First-principles data

At the PBEsol ΔSCF on r2SCAN+rVV10 geometries level, a C atom (bonded to 2 H, C and S) of intact adsorbed BuSH on bare Ru(0001) (coverage 0.99 per nm²) (remark: not checked against measurements; at best metastable, as a reacted form is lower) shows a core-level C 1s binding-energy shift (relative to C bonded to 2 H, C and S in gaseous BuSH, after adding the adsorbate-free surface's work function) of -1.25 eV.
At the PBEsol ΔSCF on r2SCAN+rVV10 geometries level, a C atom (in a molecule with no bond to the surface; bonded to H, O and C) of intact adsorbed butanal on amorphous SiO2 with 4.1 OH per nm² (coverage 0.69 per nm²) (remark: not checked against measurements; one small patch, and a learned potential made the glass; the surface is metastable, as it has a lower form; at best metastable, as a reacted form is lower; less sure, as electrons probably drifted into a level that the hole pulls down) shows a core-level C 1s binding-energy shift (relative to C bonded to H, O and C in gaseous butanal) of 0.13 eV.
According to HSE06 ΔSCF on r2SCAN+rVV10 geometries, a C atom (bonded to 3 H and N; one of 6 alike) of intact adsorbed SiH(NMe2)3 on HfO2(-111) (monoclinic, hydroxylated, 2.3 terminal OH nm⁻² + 2.3 bridging OH nm⁻²) (coverage 0.76 × 10¹⁴ cm⁻²) (remark: not checked against measurements) has a core-level C 1s binding-energy shift (relative to C bonded to 3 H and N in gaseous SiH(NMe2)3) of -0.58 eV.
According to r2SCAN ΔSCF on r2SCAN+rVV10 geometries, a C atom (in CO; bonded to O, and to 3 Mo of the surface) of reacted tricarbonyl(2,3-dimethylbutadiene)ruthenium (split into C8H10O2Ru (on Mo) and CO (on Mo)) on bare (110)-oriented molybdenum surface (coverage 0.89 × 10¹⁴ cm⁻²) (remark: not checked against measurements; other products may be lower) has a core-level C 1s binding-energy shift (relative to C bonded to O and Ru in gaseous Ru(dmbd)(CO)3, after adding the adsorbate-free surface's work function) of -3.55 eV, an initial-state part of the C 1s shift (relative to C bonded to O and Ru in gaseous Ru(dmbd)(CO)3, after adding the adsorbate-free surface's work function) of -0.22 eV and a final-state (screening) part of the C 1s shift (relative to C bonded to O and Ru in gaseous Ru(dmbd)(CO)3, after adding the adsorbate-free surface's work function) of -3.33 eV.
At the PBEsol ΔSCF on r2SCAN geometries level, C on Si's site next to In on Si's site in diamond cubic Si (Fd-3m) (charge -1, atom: C with 3 Si at 1.95 Å and 1 In at 2.31 Å, part of the defect) (remark: such values missed their lab check; one k-point can split like atoms by about 0.3 eV) shows a core-level C 1s binding-energy shift (relative to C on Si's site at charge 0) of -0.93 eV.
At the PBEsol ΔSCF on r2SCAN+rVV10 geometries level, a C atom (bonded to 2 H, C and Al; one of 3 alike) of intact adsorbed AlEt3 on (0001)-oriented α-Al2O3 with its surface hydroxylated to 15.3 bridging OH per nm² (coverage 0.73 × 10¹⁴ cm⁻²) (remark: not checked against measurements) shows a core-level C 1s binding-energy shift (relative to C bonded to 2 H, C and Al in gaseous AlEt3) of -1.79 eV.
At the HSE06 ΔSCF on r2SCAN+rVV10 geometries level, a C atom (in C9H17N2Zr; bonded to 3 H and N; one of 4 alike) of the adsorbed product of the step N-H* + ZrCp(NMe2)3 → N-Zr(C5H5)(NMe2)2* + HNMe2 on β-Si3N4 (0001) with surface densities of 6.0 nm⁻² for NH2 and 6.0 nm⁻² for NH (coverage 0.67 × 10¹⁴ cm⁻²) (remark: not checked against measurements; the product may have lower forms) shows a core-level C 1s binding-energy shift (relative to C bonded to 3 H and N in gaseous ZrCp(NMe2)3) of -1.11 eV.
At the RPBE ΔSCF on r2SCAN+rVV10 geometries level, a C atom (bonded to 2 H, C and S) of intact adsorbed EtSH on bare (111)-oriented iridium surface (coverage 0.98 × 10¹⁴ cm⁻²) (remark: not checked against measurements) shows a core-level C 1s binding-energy shift (relative to C bonded to 2 H, C and S in gaseous EtSH, after adding the adsorbate-free surface's work function) of -1.22 eV.